r²SCAN run on AgBaSeF (space group P4/nmm) finished: orientationally averaged effective hole mass (harmonic average) = 0.719 m_0, Hill shear modulus = 24.45 GPa, Young's modulus E in the Hill approximation = 63.65 GPa, elastic modulus C11 = 99.18 GPa, elastic modulus C12 = 29.30 GPa
LAK run on Al6AsP5 (space group Cm) finished: orientationally averaged effective hole mass (harmonic average) = 0.372 m_0
rVV10 run on C2H8MgN2O4S2 (space group P2_1/c), under 4 GPa finished: orientationally averaged effective hole mass (harmonic average) = 2.942 m_0
r2SCAN+D3(BJ) run on C12H16CdN2S8 (space group C2/m), +0.8% isotropic strain within the (010) plane (remark: doubtful) finished: orientationally averaged effective hole mass (harmonic average) = 3.144 m_0
HLE16 run on NaGeP (space group P6_3mc) finished: orientationally averaged effective hole mass (harmonic average) = 0.593 m_0
TASK run on H3Se2 (space group P1), under 1 GPa (remark: doubtful) finished: orientationally averaged effective hole mass (harmonic average) = 1.359 m_0
PBEsol run on InScLa2O6 (space group P2_1/c), under 6 GPa (remark: doubtful) finished: orientationally averaged effective hole mass (harmonic average) = 1.331 m_0
r²SCAN run on RhAuO2 (space group R-3m) finished: orientationally averaged effective hole mass (harmonic average) = 2.179 m_0